vdW-DF-cx gives Ba₃Mg₂ZnB₃O₉F₃ in R3 an effective mass of electrons of 0.49 m₀.